- monoclinic K2EuSiSe5 (P2_1/c, monoclinic): BEEF-vdW formation energy from the elements -1.1 eV per atom